{"formula": "cubic YbPtSb(100) slab", "sg": "No. 216", "case": "half a layer of Pt termination above YbSb", "xc": "r2SCAN", "E_vac − EF [eV]": 4.1}
{"formula": "Mn3(PO4)2", "sg": "P21/c", "case": "(10-2) surface, ending in O over MnO", "xc": "r2SCAN+U", "outward relaxation of surface O atoms relative to the slab center [angstrom]": -0.28}
{"formula": "monoclinic bismuth(III) oxide", "sg": "No. 14", "case": "bismuth self-interstitial", "xc": "HSE06", "(5+/3+) CTL above the VBM [eV]": 0.56, "(5+/3+) CTL below the CBM [eV]": 2.78, "(3+/1+) CTL above the VBM [eV]": 1.74, "(3+/1+) CTL below the CBM [eV]": 1.59}
{"formula": "ScNbIr2Sb2", "sg": "Pmn21", "case": "(010) surface, ending in ScSb over Ir", "xc": "r2SCAN", "empty surface state depth below EC [eV]": 0.42, "isotropic part of the surface stress tensor (positive for tension) [N/m]": 1.4}